Computed values

CdZn4Te5 (I-4) (temperature: 300) was studied in Boltzmann equation in r²SCAN, where its direction-averaged lattice contribution to the thermal conductivity at 300 K from Boltzmann transport theory at the r2SCAN level equals 8.20 W/(m K), its lattice thermal conductivity along the least conductive direction at 300 K (BTE, r2SCAN) equals 7.94 W/(m K), its κ_L anisotropy (max/min) at 300 K from the r²SCAN phonon BTE equals 1.05, its r2SCAN Boltzmann-equation mean phonon linewidth relative to frequency at 300 K equals 1.08 % and its off-diagonal share of the lattice thermal conductivity at 300 K from r2SCAN Boltzmann transport equals 1.37 %.

Within Boltzmann equation in r²SCAN, CuHg2InS4 (I-4) (temperature: 300) (remark: without scattering by electrons) is found to have a direction-averaged lattice contribution to the thermal conductivity at 300 K from Boltzmann transport theory at the r2SCAN level of 1.03 W/(m K), a r2SCAN phonon thermal conductivity κ_ph in the direction of poorest heat conduction at 300 K of 0.98 W/(m K) and a κ_L anisotropy (max/min) at 300 K from the r²SCAN phonon BTE of 1.12.